PtCuAl in Ama2 | PBEsol | density of states within about 0.2 eV of the Fermi level 0.342 states/eV per atom | shear modulus (Hill average) 44.69 GPa | Young's modulus (Hill average) 124.1 GPa | Drude plasma energy (mean over directions) 6.892 eV | resistivity times mean free path, ρλ (mean over directions) 8.828 10⁻¹⁶ Ω m² | Poisson's ratio (Hill average) 0.389
HfPdZn₂ in P4/mmm | HSE06 | density of states within about 0.2 eV of the Fermi level 0.518 states/eV per atom | mean Fermi velocity 5.890 10⁵ m/s | elastic constant C11 146.2 GPa | elastic constant C12 149.7 GPa | elastic constant C13 81.17 GPa | elastic constant C33 172.2 GPa
Ru2IrZn6Pd3 in Cmmm | r2SCAN | energy of formation -0.30 eV per atom
CaTl₂I₄ in C2/m | PBEsol | energy of formation -1.18 eV per atom
B₄P₃Sb in Amm2, -0.75% uniaxial strain along [001] | r2SCAN | energy relative to the unstrained cell 0.672 meV/atom | uniaxial stress, positive in tension -2.075 GPa
HgMg₃S₂Te₂ in P3m1 | r2SCAN | energy of formation -1.02 eV per atom
RuZnGaAl in F4̄3m | PBEsol (remark: without LO-TO splitting) | top optical phonon 273 cm⁻¹
Ga4AlN4As in I-4m2 | rev-vdW-DF2 | density of states within about 0.2 eV of the Fermi level 0.093 states/eV per atom
TiV₂C in Cmcm | HSE06 | elastic Debye temperature 676.3 K
ZnY₂O₄ in Fd3̄m | MACE-MPA-0 (machine-learned potential) | lowest optical phonon at the zone centre (negative if imaginary) 58.67 cm⁻¹
Sr₃TiAl₂O₉ in P3̄m1 | PBEsol | lowest optical phonon at the zone centre (negative if imaginary) 125.8 cm⁻¹
Cu3Hg2In3Te8 in P-4 | PBE0 | calculated smallest direct gap 1.315 eV